{"compound": "tetragonal PtNiGeSi", "space_group": "P4mm", "method": "DFT-PBEsol", "bulk modulus [GPa]": 173}
{"compound": "monoclinic PbGeSi6C6Sn2", "space_group": "Pm", "method": "PET-OMAD-S (machine-learned potential)", "bulk modulus [GPa]": 97}
{"compound": "cubic Co3Ru", "space_group": "Pm-3m", "method": "DFT-PBE", "bulk modulus [GPa]": 210}
{"compound": "monoclinic HfTiBr8", "space_group": "P2", "method": "PET-MAD-S 1.6+D3(BJ) (machine-learned potential)", "bulk modulus [GPa]": 13}